[r2SCAN] HfTi3Sn2 [#164], P-3m1 site ordering, fraction of unlike pairs = 43%: formation energy = -0.3 eV per atom
[WC] Co4SnGe [#26] (remark: doubtful: it includes the strain energy of another functional's geometry): formation energy = 0.0 eV per atom
[r2SCAN] La3Zn4Si2 [#189]: formation energy = -0.5 eV per atom
[r2SCAN] SrTiF6 [#166]: formation energy = -3.9 eV per atom
[MACE-MPA-0 (machine-learned potential)] NpBi2 [#64]: formation energy = 0.0 eV per atom
[r²SCAN+rVV10] VHf2Se6 [#162]: formation energy = -1.3 eV per atom
[r²SCAN+D3(BJ)-ATM] C14H4Te12 [#2] (remark: doubtful: it includes the strain energy of another functional's geometry): formation energy = 0.6 eV per atom
[SevenNet-0 (machine-learned potential)] InSbP2O8 [#12]: formation energy = -1.8 eV per atom
[PBEsol] RuNi3 [#221]: formation energy = 0.2 eV per atom
[OFR2] Li3Sn [Fm-3m]: formation energy = -0.4 eV per atom
[MACE-MPA-0 (machine-learned potential)] Nb6MoRh [#47]: formation energy = -0.2 eV per atom
[SevenNet-0 (machine-learned potential)] PbHg3Te4 [#121]: formation energy = -0.2 eV per atom
[r2SCAN] Mo4Co2NiAg [#25]: formation energy = 0.3 eV per atom
[LDA] Ag3O2 [#166] (remark: doubtful: it includes the strain energy of another functional's geometry): formation energy = -0.1 eV per atom
[PBEsol] Sr3Ga2O6 [#167]: formation energy = -2.4 eV per atom
[MACE-MPA-0 (machine-learned potential)] Ir4Co [R-3m]: formation energy = 0.0 eV per atom
[RPA@PBEsol] HfMo2Mn [#216] (remark: doubtful: it includes the strain energy of another functional's geometry): formation energy = 0.0 eV per atom
[vdW-DF-cx] Na4ZnP2 [#166] (remark: doubtful: it includes the strain energy of another functional's geometry): formation energy = -0.4 eV per atom
[r2SCAN] YScMg6 [#123]: formation energy = -0.1 eV per atom
[mBEEF] NbMo3Se6Te2 [P3m1] (remark: doubtful: it includes the strain energy of another functional's geometry): formation energy = -0.5 eV per atom
[PBEsol] Ga3P2As [#71]: formation energy = -0.1 eV per atom
[SevenNet-l3i5+D3(BJ) (machine-learned potential)] Hf3TiO8 [#121]: formation energy = -3.4 eV per atom
[PET-OMat-S (machine-learned potential)] In2GeS4 [#119]: formation energy = -0.3 eV per atom
[r2SCAN] AuAgCl5 [#12]: formation energy = -0.4 eV per atom